Calculated properties

Calculations on a free-standing (-111) film of 5 cation layers cut from monoclinic (P21/c) Hf0.5Zr0.5O2 (Hf and Zr in alternate planes, with 2 × (O replaced by NH) on each face per 44 Å² cell) with one-shot HSE06 on r2SCAN+rVV10 orbitals and geometries (remark: not checked against measurements; sensitive to the arrangement of H; the k-mesh can miss a band edge) yield a mean ionization potential (IP) of the top and bottom surfaces of 6.19 eV, an electron affinity referenced to the mean vacuum level of the two surfaces of 1.31 eV and a calculated bandgap energy (counting any surface states) of 4.87 eV.
With r2SCAN+rVV10, we obtain for a vacuum-separated HfO2 (110) slab containing 7 cation planes and constructed from the tetragonal structure (space group P42/nmc) (Miller indices referred to a 3.6 × 3.6 × 5.2 Å cell, clean surface, symmetry-constrained) (remark: the same calculation in HSE06 missed its lab check; keeps its phase only while its symmetry is held; the k-mesh can miss a band edge) an ionization energy from the bulk VBM averaged over both surfaces of 8.32 eV.
With one-shot HSE06 on r2SCAN+rVV10 orbitals and geometries, we obtain for a vacuum-separated ZrO2 (011) slab containing 5 cation planes and constructed from the non-centrosymmetric orthorhombic structure (space group Pca2_1) (polar axis ∥ c, adsorbate-free) (remark: this method missed its lab check; it may have no barrier to the lower form; only metastable; the k-mesh can miss a band edge) an ionization energy (IE) from the bulk VBM at the face with positive polarization charge of 6.29 eV and an ionization energy from the bulk VBM at the negative polar surface of 7.60 eV.
With r2SCAN+rVV10, we obtain for an unsupported orthorhombic TiO2(100) film (α-PbO2 type, Pbcn, 5 cation layers) (Miller indices referred to a 4.5 × 5.5 × 4.9 Å cell, clean surface) (remark: the same calculation in HSE06 missed its lab check; the k-mesh can miss a band edge) an ionization energy from the bulk VBM averaged over both surfaces of 8.20 eV.